Computed values

When the loss of one H atom from adsorbed H2O to the Mo(110) surface, leaving OH* and H*, at an iodine precoverage of 6.2 atoms per nm² (in-plane cell area 1.12 nm²) is calculated with harmonic transition-state theory on optB88-vdW//rev-vdW-DF2 (remark: the same calculation in rev-vdW-DF2 missed its lab check on clean surfaces' barriers; any barrier to entering the layer is left out), the log10 of the reactive sticking coefficient at 300 °C, neglecting site blocking by the layer is -3.2.
When the reaction Rh(C2H4)2(acac)* → Rh(C2H4)2* + acac* on Rh(111) precovered with 10.2 H per nm² (1.57 nm² cell, acac: acetylacetonate) is calculated with harmonic transition-state theory on RPBE//rev-vdW-DF2 (remark: any barrier to entering the layer is left out; may be too fast, as any rise to the separated fragments isn't counted), the log10 of the reactive sticking coefficient at 300 °C, neglecting site blocking by the layer is -17.9.
We ran harmonic transition-state theory on rev-vdW-DF2 on the reaction Ir(MeCp)(chd)* → Ir(chd)* + (MeCp)* on Ir(211) precovered with 7.7 NH per nm² (1.82 nm² cell, chd: 1,3-cyclohexadiene) (remark: this method missed its lab check on clean surfaces' barriers; the barrier may be far too high, as the path may not begin at the reactant's lowest pose; may be too fast, as any rise to the separated fragments isn't counted) and found that its log10 of the reactive sticking coefficient at 300 °C, neglecting site blocking by the layer is 0.0.
When the reaction CH3CH2OH* → CH2CH2OH* + H* on Ru(0001) precovered with 1.9 chd per nm² (1.59 nm² cell, chd: 1,3-cyclohexadiene) is calculated with harmonic transition-state theory on rev-vdW-DF2 (remark: this method missed its lab check on clean surfaces' barriers; any barrier to entering the layer is left out), the log10 of the reactive sticking coefficient at 300 °C, neglecting site blocking by the layer is -4.5.